First-principles data

With DFT (r2SCAN), we obtain for SrCa14Mg (#123) a field gradient Vzz (Sr) of -0.17 ×10²¹ V/m², a field gradient's asymmetry (Sr) of 0.00, a quadrupole coupling size (Sr) of 1.29 MHz, a highest NQR line (Sr) of 0.214 MHz and a field gradient Vzz (Mg) of -0.04 ×10²¹ V/m².

Calculations on Rb3Al2H9 (#194) with DFT (r2SCAN) yield a field gradient Vzz (Al) of 1.17 ×10²¹ V/m², a field gradient's asymmetry (Al) of 0.00, a quadrupole coupling size (Al) of 4.16 MHz and a highest NQR line (Al) of 1.25 MHz.

With r²SCAN+rVV10, we obtain for Ba4InP4 (P42/nmc) a field gradient Vzz (Ba) of -5.49 ×10²¹ V/m², a field gradient's asymmetry (Ba) of 0.33, a quadrupole coupling size (Ba) of 31.3 MHz, a highest NQR line (Ba) of 15.9 MHz, a field gradient Vzz (In) of 1.09 ×10²¹ V/m² and a field gradient's asymmetry (In) of 0.00.

Calculations on LaRh3PtB (P6/mmm) with DFT (r2SCAN) yield a field gradient Vzz (Rh) of -8.85 ×10²¹ V/m², a field gradient's asymmetry (Rh) of 0.70, a field gradient Vzz (B) of -0.48 ×10²¹ V/m², a field gradient's asymmetry (B) of 0.00, a quadrupole coupling size (B) of 0.469 MHz and a highest NQR line (B) of 0.235 MHz.

With DFT (r2SCAN), we obtain for YNiRh4Ga2 (P4/mmm) a field gradient Vzz (Y) of 1.63 ×10²¹ V/m², a field gradient's asymmetry (Y) of 0.00, a field gradient Vzz (Ni) of 8.24 ×10²¹ V/m², a field gradient's asymmetry (Ni) of 0.00, a quadrupole coupling size (Ni) of 32.3 MHz and a highest NQR line (Ni) of 16.1 MHz.

Calculations on SrLaY2Se4 (#10) with r²SCAN+rVV10 yield a field gradient Vzz (Sr) of -0.81 ×10²¹ V/m², a field gradient's asymmetry (Sr) of 0.78, a quadrupole coupling size (Sr) of 5.95 MHz, a highest NQR line (Sr) of 0.941 MHz, a field gradient Vzz (La) of -1.54 ×10²¹ V/m² and a field gradient's asymmetry (La) of 0.45.

With DFT (r2SCAN), we obtain for Ca4MgAg3 (#123) a field gradient Vzz (Ca) of 0.09 ×10²¹ V/m², a field gradient's asymmetry (Ca) of 0.74, a quadrupole coupling size (Ca) of 0.089 MHz, a highest NQR line (Ca) of 0.018 MHz, a field gradient Vzz (Mg) of -0.15 ×10²¹ V/m² and a field gradient's asymmetry (Mg) of 0.00.

With r²SCAN+rVV10, we obtain for Tl2MnSiS4 (#15) a field gradient Vzz (Tl) of -7.81 ×10²¹ V/m², a field gradient's asymmetry (Tl) of 0.78, a field gradient Vzz (Mn) of -3.49 ×10²¹ V/m², a field gradient's asymmetry (Mn) of 0.09, a quadrupole coupling size (Mn) of 27.8 MHz and a highest NQR line (Mn) of 8.33 MHz.

With r²SCAN+rVV10, we obtain for Cs4RbK3Cl8 (#166) a field gradient Vzz (Rb) of 2.10 ×10²¹ V/m², a field gradient's asymmetry (Rb) of 0.00, a quadrupole coupling size (Rb) of 6.76 MHz, a highest NQR line (Rb) of 3.38 MHz, a field gradient Vzz (K) of 0.63 ×10²¹ V/m² and a field gradient's asymmetry (K) of 0.38.

Calculations on Y4Zr2In3N3 (#15) with DFT (r2SCAN) yield a field gradient Vzz (Zr) of 4.23 ×10²¹ V/m², a field gradient's asymmetry (Zr) of 0.26, a quadrupole coupling size (Zr) of 18.0 MHz and a highest NQR line (Zr) of 5.32 MHz.

With r²SCAN+rVV10, we obtain for RbCaScCl6 (#163) a field gradient Vzz (Cl) of 4.62 ×10²¹ V/m², a field gradient's asymmetry (Cl) of 0.66, a quadrupole coupling size (Cl) of 9.13 MHz and a highest NQR line (Cl) of 4.89 MHz.

Calculations on Bi4MnSe7 (#8) with r²SCAN+rVV10 yield a field gradient Vzz (Mn) of -4.57 ×10²¹ V/m², a field gradient's asymmetry (Mn) of 0.09, a quadrupole coupling size (Mn) of 36.5 MHz and a highest NQR line (Mn) of 10.9 MHz.